DFT results

MoSSe [Pmma], sheet, 1 layer by HSE06+BSE => lowest direct exciton binding energy 0.518 eV, spectral position of the lowest-energy bright exciton 1.608 eV